the reaction 13/15 Al3Ta(s) + TaCl5(g) → 14/15 Ta2Al(s) + 5/6 [AlCl3]2(g) / r2SCAN+rVV10//rev-vdW-DF2 (remark: this method missed its lab check, putting depositions too far uphill) / ΔEel for the reaction: -1.80 eV / thermodynamic driving force as ΔG of reaction at 200 °C, each gas at 1 bar: -1.72 eV / thermodynamic driving force as ΔG of reaction at 300 °C, each gas at 1 bar: -1.70 eV / thermodynamic driving force as ΔG of reaction at 400 °C, each gas at 1 bar: -1.69 eV
reaction Rh(hfac)(CO)2(g) + Zn(C2H5)2(g) → Rh(s) + Zn(C2H5)(hfac)(g) + 1/2 C2H4(g) + 1/2 C2H6(g) + 2 CO(g), hfac: hexafluoroacetylacetonate / r2SCAN+rVV10//rev-vdW-DF2 (remark: this method missed its lab check, putting depositions too far uphill) / ΔEel for the reaction: 0.49 eV / thermodynamic driving force as ΔG of reaction at 200 °C, each gas at 1 bar: -0.99 eV / thermodynamic driving force as ΔG of reaction at 300 °C, each gas at 1 bar: -1.27 eV / thermodynamic driving force as ΔG of reaction at 400 °C, each gas at 1 bar: -1.55 eV
reaction 8 AlH3(N(CH3)3)(g) + TaI5(g) → Al3Ta(s) + 5 AlH2I(g) + 8 N(CH3)3(g) + 7 H2(g) / rev-vdW-DF2 (remark: this method missed its lab check, putting depositions too far uphill) / ΔEel for the reaction: 1.98 eV / thermodynamic driving force as ΔG of reaction at 200 °C, each gas at 1 bar: -5.77 eV / thermodynamic driving force as ΔG of reaction at 300 °C, each gas at 1 bar: -7.23 eV / thermodynamic driving force as ΔG of reaction at 400 °C, each gas at 1 bar: -8.69 eV
the reaction Al3Sc(s) + Al(CH3)3(g) → Al4C3(s) + ScH2(s) + 7/2 H2(g) / RPBE//rev-vdW-DF2 (remark: this method missed its lab check, putting depositions too far uphill) / ΔEel for the reaction: 1.20 eV / thermodynamic driving force as ΔG of reaction at 200 °C, each gas at 1 bar: -0.26 eV / thermodynamic driving force as ΔG of reaction at 300 °C, each gas at 1 bar: -0.40 eV / thermodynamic driving force as ΔG of reaction at 400 °C, each gas at 1 bar: -0.55 eV
gas-to-solid reaction forming one TiSi₂(s) from TiBr₄(g) and 6 SiHCl₃(g), with 4 SiCl₄(g), 4 HBr(g) and 2 HCl(g) as by-products / r2SCAN+rVV10//rev-vdW-DF2 (remark: this method missed its lab check, putting depositions too far uphill) / ΔEel for the reaction: 5.06 eV / thermodynamic driving force as ΔG of reaction at 200 °C, each gas at 1 bar: 3.49 eV / thermodynamic driving force as ΔG of reaction at 300 °C, each gas at 1 bar: 3.19 eV / thermodynamic driving force as ΔG of reaction at 400 °C, each gas at 1 bar: 2.90 eV
reaction Al(C2H5)3(g) + Co(CO)3(NO)(g) → CoAl(s) + 3 C2H4(g) + 3 CO(g) + 3/2 H2(g) + NO(g) / rev-vdW-DF2 (remark: this method missed its lab check, putting depositions too far uphill) / ΔEel for the reaction: 5.31 eV / thermodynamic driving force as ΔG of reaction at 200 °C, each gas at 1 bar: 0.62 eV / thermodynamic driving force as ΔG of reaction at 300 °C, each gas at 1 bar: -0.22 eV / thermodynamic driving force as ΔG of reaction at 400 °C, each gas at 1 bar: -1.06 eV
Ir deposition reaction IrH(PF₃)₄ (g) + 1/4 CH₃CH₂OH (g) → Ir (s) + 4 PF₃ (g) + 1/2 CH₄ (g) + 1/4 H₂O (g) / RPBE//rev-vdW-DF2 (remark: this method missed its lab check, putting depositions too far uphill) / ΔEel for the reaction: 1.24 eV / thermodynamic driving force as ΔG of reaction at 200 °C, each gas at 1 bar: -1.61 eV / thermodynamic driving force as ΔG of reaction at 300 °C, each gas at 1 bar: -2.16 eV / thermodynamic driving force as ΔG of reaction at 400 °C, each gas at 1 bar: -2.69 eV
reaction 2 Ru(EtCp)2(g) + 3 SiH2I2(g) → Ru2Si3(s) + 4 cyclo[C(CHCH3)CHCHCHCH](g) + 5 H2(g) + 3 I2(g) / r2SCAN+rVV10//rev-vdW-DF2 (remark: this method missed its lab check, putting depositions too far uphill) / ΔEel for the reaction: 6.50 eV / thermodynamic driving force as ΔG of reaction at 200 °C, each gas at 1 bar: 1.16 eV / thermodynamic driving force as ΔG of reaction at 300 °C, each gas at 1 bar: 0.21 eV / thermodynamic driving force as ΔG of reaction at 400 °C, each gas at 1 bar: -0.75 eV
reaction NiCp(NO)(g) + 5 SiH2Cl2(g) → NiSi2(s) + CpH(g) + 3 SiCl2(g) + 4 HCl(g) + NH3(g) + H2O(g) / rev-vdW-DF2 (remark: this method missed its lab check, putting depositions too far uphill) / ΔEel for the reaction: 2.73 eV / thermodynamic driving force as ΔG of reaction at 200 °C, each gas at 1 bar: 0.22 eV / thermodynamic driving force as ΔG of reaction at 300 °C, each gas at 1 bar: -0.34 eV / thermodynamic driving force as ΔG of reaction at 400 °C, each gas at 1 bar: -0.89 eV
reaction 2 RuSi(s) + SiH3CH3(g) → Ru2Si3(s) + H2(g) + CH4(g) / optB88-vdW//rev-vdW-DF2 (remark: not checked against measurements) / ΔEel for the reaction: -1.06 eV / thermodynamic driving force as ΔG of reaction at 200 °C, each gas at 1 bar: -1.45 eV / thermodynamic driving force as ΔG of reaction at 300 °C, each gas at 1 bar: -1.53 eV / thermodynamic driving force as ΔG of reaction at 400 °C, each gas at 1 bar: -1.62 eV
reaction 6 Al3Ti(s) + Al(C2H5)3(g) → 6 TiC(s) + 19 Al(s) + 15/2 H2(g) / optB88-vdW//rev-vdW-DF2 (remark: this method missed its lab check, putting depositions too far uphill) / ΔEel for the reaction: 0.03 eV / thermodynamic driving force as ΔG of reaction at 200 °C, each gas at 1 bar: -5.20 eV / thermodynamic driving force as ΔG of reaction at 300 °C, each gas at 1 bar: -5.95 eV / thermodynamic driving force as ΔG of reaction at 400 °C, each gas at 1 bar: -6.71 eV
reaction Ru(acac)2(CO)2(g) + 3/2 CH3OH(g) → Ru(s) + Hacac(g) + 3 CH3CHO(g) + 5/2 CO(g), Hacac: acetylacetone (enol), acac: acetylacetonate / RPBE//rev-vdW-DF2 (remark: this method missed its lab check, putting depositions too far uphill) / ΔEel for the reaction: 2.63 eV / thermodynamic driving force as ΔG of reaction at 200 °C, each gas at 1 bar: -0.95 eV / thermodynamic driving force as ΔG of reaction at 300 °C, each gas at 1 bar: -1.61 eV / thermodynamic driving force as ΔG of reaction at 400 °C, each gas at 1 bar: -2.26 eV
reaction MoOCl4(g) + 4 SiH3CH3(g) → MoSi2(s) + 2 SiCl2(g) + CO(g) + 15/2 H2(g) + 3 CH3(g) / RPBE//rev-vdW-DF2 (remark: this method missed its lab check, putting depositions too far uphill) / ΔEel for the reaction: 7.66 eV / thermodynamic driving force as ΔG of reaction at 200 °C, each gas at 1 bar: 1.59 eV / thermodynamic driving force as ΔG of reaction at 300 °C, each gas at 1 bar: 0.52 eV / thermodynamic driving force as ΔG of reaction at 400 °C, each gas at 1 bar: -0.56 eV
reaction Ir(acac)(CO)2(g) + 6 Al(CH3)2Cl(g) → IrAl3(s) + AlH2(acac)(g) + 2 AlCl3(g) + 6 C2H2(g) + 2 CO(g) + 11 H2(g), acac: acetylacetonate / rev-vdW-DF2 (remark: this method missed its lab check, putting depositions too far uphill) / ΔEel for the reaction: 17.55 eV / thermodynamic driving force as ΔG of reaction at 200 °C, each gas at 1 bar: 7.09 eV / thermodynamic driving force as ΔG of reaction at 300 °C, each gas at 1 bar: 5.42 eV / thermodynamic driving force as ΔG of reaction at 400 °C, each gas at 1 bar: 3.72 eV
reaction CoCp2(g) + 5 H2(g) → Co(s) + 2 CH3CHCH2(g) + 2 C2H4(g) / optB88-vdW//rev-vdW-DF2 (remark: this method missed its lab check, putting depositions too far uphill) / ΔEel for the reaction: -2.13 eV / thermodynamic driving force as ΔG of reaction at 200 °C, each gas at 1 bar: -0.79 eV / thermodynamic driving force as ΔG of reaction at 300 °C, each gas at 1 bar: -0.68 eV / thermodynamic driving force as ΔG of reaction at 400 °C, each gas at 1 bar: -0.55 eV
reaction 2 WOF4(g) + 3 SiHCl3(g) + 3 H2(g) → W(s) + WO2F2(g) + 3 SiF2(g) + 9 HCl(g) / optB88-vdW//rev-vdW-DF2 (remark: this method missed its lab check, putting depositions too far uphill) / ΔEel for the reaction: 7.77 eV / thermodynamic driving force as ΔG of reaction at 200 °C, each gas at 1 bar: 3.82 eV / thermodynamic driving force as ΔG of reaction at 300 °C, each gas at 1 bar: 3.03 eV / thermodynamic driving force as ΔG of reaction at 400 °C, each gas at 1 bar: 2.26 eV
reaction 2 Ni(tmeda)Cl2(g) + 4 Si2Cl6(g) → Ni2Si(s) + 2 tmeda(g) + 7 SiCl4(g), tmeda: tetramethylethylenediamine / r2SCAN+rVV10//rev-vdW-DF2 (remark: this method missed its lab check, putting depositions too far uphill) / ΔEel for the reaction: -2.55 eV / thermodynamic driving force as ΔG of reaction at 200 °C, each gas at 1 bar: -4.83 eV / thermodynamic driving force as ΔG of reaction at 300 °C, each gas at 1 bar: -5.23 eV / thermodynamic driving force as ΔG of reaction at 400 °C, each gas at 1 bar: -5.62 eV
reaction 5 Al3Sc(s) + [Al(N(CH3)2)3]2(g) → 4 Al4C3(s) + AlN(s) + 5 ScN(s) + 18 H2(g) / r2SCAN+rVV10//rev-vdW-DF2 (remark: this method missed its lab check, putting depositions too far uphill) / ΔEel for the reaction: -11.86 eV / thermodynamic driving force as ΔG of reaction at 200 °C, each gas at 1 bar: -24.83 eV / thermodynamic driving force as ΔG of reaction at 300 °C, each gas at 1 bar: -26.65 eV / thermodynamic driving force as ΔG of reaction at 400 °C, each gas at 1 bar: -28.53 eV
reaction 4 Al(CH3)3(g) + RhCl3(g) → RhAl(s) + 3 Al(CH3)2Cl(g) + 6 CH3(g) / RPBE//rev-vdW-DF2 (remark: this method missed its lab check, putting depositions too far uphill) / ΔEel for the reaction: 2.21 eV / thermodynamic driving force as ΔG of reaction at 200 °C, each gas at 1 bar: -0.65 eV / thermodynamic driving force as ΔG of reaction at 300 °C, each gas at 1 bar: -1.15 eV / thermodynamic driving force as ΔG of reaction at 400 °C, each gas at 1 bar: -1.64 eV
reaction 3 AlH3(N(CH3)3)(g) + 2 MoOF4(g) → Mo(s) + MoO2F2(g) + 3 AlHF2(g) + 3 N(CH3)3(g) + 3 H2(g) / rev-vdW-DF2 (remark: this method missed its lab check, putting depositions too far uphill) / ΔEel for the reaction: -4.48 eV / thermodynamic driving force as ΔG of reaction at 200 °C, each gas at 1 bar: -8.12 eV / thermodynamic driving force as ΔG of reaction at 300 °C, each gas at 1 bar: -8.81 eV / thermodynamic driving force as ΔG of reaction at 400 °C, each gas at 1 bar: -9.50 eV
reaction 21/13 Al3Ta(s) + Al(C2H5)3(g) → 19/13 Al4C3(s) + 21/13 TaC(s) + 15/2 H2(g) / RPBE//rev-vdW-DF2 (remark: this method missed its lab check, putting depositions too far uphill) / ΔEel for the reaction: 2.08 eV / thermodynamic driving force as ΔG of reaction at 200 °C, each gas at 1 bar: -2.62 eV / thermodynamic driving force as ΔG of reaction at 300 °C, each gas at 1 bar: -3.27 eV / thermodynamic driving force as ΔG of reaction at 400 °C, each gas at 1 bar: -3.93 eV
reaction 16/3 CuAl2(s) + [CuCl]4(g) → 4/3 AlCl3(s) + 28/3 CuAl(s) / optB88-vdW//rev-vdW-DF2 (remark: this method missed its lab check, putting depositions too far uphill) / ΔEel for the reaction: -8.05 eV / thermodynamic driving force as ΔG of reaction at 200 °C, each gas at 1 bar: -6.57 eV / thermodynamic driving force as ΔG of reaction at 300 °C, each gas at 1 bar: -6.28 eV / thermodynamic driving force as ΔG of reaction at 400 °C, each gas at 1 bar: -5.98 eV
reaction 2 Rh(CH2CHCH2)(CO)2(g) + 5 Al(CH3)3(g) → Rh2Al5(s) + 21/2 C2H2(g) + 4 CO(g) + 17 H2(g) / RPBE//rev-vdW-DF2 (remark: this method missed its lab check, putting depositions too far uphill) / ΔEel for the reaction: 27.44 eV / thermodynamic driving force as ΔG of reaction at 200 °C, each gas at 1 bar: 9.94 eV / thermodynamic driving force as ΔG of reaction at 300 °C, each gas at 1 bar: 7.05 eV / thermodynamic driving force as ΔG of reaction at 400 °C, each gas at 1 bar: 4.13 eV
reaction 7/2 RhSi(s) + [RhCl(PF3)2]2(g) → 7/3 Rh2P(s) + 5/6 RhP2(s) + 2 SiClF3(g) + 3/2 SiF4(g) / rev-vdW-DF2 (remark: this method missed its lab check, putting depositions too far uphill) / ΔEel for the reaction: -10.60 eV / thermodynamic driving force as ΔG of reaction at 200 °C, each gas at 1 bar: -12.37 eV / thermodynamic driving force as ΔG of reaction at 300 °C, each gas at 1 bar: -12.70 eV / thermodynamic driving force as ΔG of reaction at 400 °C, each gas at 1 bar: -13.02 eV
reaction Ta(CH3)3Cl2(g) + 2 Si3H8(g) → TaSi2(s) + SiCl2(g) + 3 SiH3CH3(g) + 7/2 H2(g) / rev-vdW-DF2 (remark: this method missed its lab check, putting depositions too far uphill) / ΔEel for the reaction: -2.46 eV / thermodynamic driving force as ΔG of reaction at 200 °C, each gas at 1 bar: -4.75 eV / thermodynamic driving force as ΔG of reaction at 300 °C, each gas at 1 bar: -5.19 eV / thermodynamic driving force as ΔG of reaction at 400 °C, each gas at 1 bar: -5.62 eV
reaction 19/6 NiAl(s) + NiCl2(g) → 5/6 Ni5Al3(s) + 1/3 [AlCl3]2(g) / rev-vdW-DF2 (remark: this method missed its lab check, putting depositions too far uphill) / ΔEel for the reaction: -3.48 eV / thermodynamic driving force as ΔG of reaction at 200 °C, each gas at 1 bar: -2.82 eV / thermodynamic driving force as ΔG of reaction at 300 °C, each gas at 1 bar: -2.69 eV / thermodynamic driving force as ΔG of reaction at 400 °C, each gas at 1 bar: -2.56 eV
reaction TiBr4(g) + 9/2 SiH2Cl2(g) → TiSi(s) + 3 SiHCl3(g) + 1/2 SiBr2(g) + 3/2 H2(g) + 3 HBr(g) / RPBE//rev-vdW-DF2 (remark: this method missed its lab check, putting depositions too far uphill) / ΔEel for the reaction: 3.19 eV / thermodynamic driving force as ΔG of reaction at 200 °C, each gas at 1 bar: 1.77 eV / thermodynamic driving force as ΔG of reaction at 300 °C, each gas at 1 bar: 1.51 eV / thermodynamic driving force as ΔG of reaction at 400 °C, each gas at 1 bar: 1.25 eV
reaction Ir(EtCp)(cod)(g) + SiHCl3(g) + 7/2 H2(g) → IrSi(s) + cyclo[C(CHCH3)CHCHCHCH](g) + 2 C2H4(g) + C2H2(g) + 2 CH4(g) + 3 HCl(g), cod: 1,5-cyclooctadiene / r2SCAN+rVV10//rev-vdW-DF2 (remark: this method missed its lab check, putting depositions too far uphill) / ΔEel for the reaction: 3.12 eV / thermodynamic driving force as ΔG of reaction at 200 °C, each gas at 1 bar: -0.12 eV / thermodynamic driving force as ΔG of reaction at 300 °C, each gas at 1 bar: -0.80 eV / thermodynamic driving force as ΔG of reaction at 400 °C, each gas at 1 bar: -1.47 eV
reaction Sc(Me-amd)3(g) + 3 Al(CH3CH(CH2)CH3)3(g) → Al3Sc(s) + 9/2 CH3CH(CH3)CH3(g) + 9/2 CH3C(CH2)CH3(g) + 3 CH3CHNCH3(g) + 3 HCN(g) + 3/2 H2(g), Me-amd: N,N'-dimethylacetamidinate / optB88-vdW//rev-vdW-DF2 (remark: this method missed its lab check, putting depositions too far uphill) / ΔEel for the reaction: 8.61 eV / thermodynamic driving force as ΔG of reaction at 200 °C, each gas at 1 bar: -1.19 eV / thermodynamic driving force as ΔG of reaction at 300 °C, each gas at 1 bar: -3.02 eV / thermodynamic driving force as ΔG of reaction at 400 °C, each gas at 1 bar: -4.84 eV
reaction 23 Mo(s) + Mo(CH2CHCH2)4(g) → 12 Mo2C(s) + 10 H2(g) / r2SCAN+rVV10//rev-vdW-DF2 (remark: this method missed its lab check, putting depositions too far uphill) / ΔEel for the reaction: -6.24 eV / thermodynamic driving force as ΔG of reaction at 200 °C, each gas at 1 bar: -13.80 eV / thermodynamic driving force as ΔG of reaction at 300 °C, each gas at 1 bar: -14.87 eV / thermodynamic driving force as ΔG of reaction at 400 °C, each gas at 1 bar: -15.99 eV
reaction Co(acac)2(g) + 2 SiH3Cl(g) → CoSi2(s) + 2 CH3CCH(g) + 2 HCHO(g) + 2 CO(g) + 3 H2(g) + 2 HCl(g), acac: acetylacetonate / rev-vdW-DF2 (remark: this method missed its lab check, putting depositions too far uphill) / ΔEel for the reaction: 8.18 eV / thermodynamic driving force as ΔG of reaction at 200 °C, each gas at 1 bar: 1.79 eV / thermodynamic driving force as ΔG of reaction at 300 °C, each gas at 1 bar: 0.63 eV / thermodynamic driving force as ΔG of reaction at 400 °C, each gas at 1 bar: -0.52 eV
reaction 5 Al(CH3)3(g) + TiF4(g) → TiAl(s) + 4 Al(CH3)2F(g) + 7 CH3(g) / optB88-vdW//rev-vdW-DF2 (remark: this method missed its lab check, putting depositions too far uphill) / ΔEel for the reaction: 11.58 eV / thermodynamic driving force as ΔG of reaction at 200 °C, each gas at 1 bar: 7.72 eV / thermodynamic driving force as ΔG of reaction at 300 °C, each gas at 1 bar: 7.04 eV / thermodynamic driving force as ΔG of reaction at 400 °C, each gas at 1 bar: 6.36 eV